Computed values

Sr3Pd2As3 (space group Cmcm) | Meep, on r²SCAN | wire-grid extinction ratio at 248 nm 25.1 dB | wire-grid transmittance at 248 nm 45 %